{"compound": "Ti2CrZn", "space_group": "No. 123", "system": "Mo_Ti, substituted fraction x = 1/16", "method": "r2SCAN meta-GGA", "substitution energy E_sub [eV]": 0.27}
{"compound": "SnGeO4", "space_group": "No. 47", "system": "Bi_Sn (site 2 of 2), substituted fraction x = 1/6", "method": "SevenNet-l3i5 (machine-learned potential)", "substitution energy E_sub [eV]": 3.08}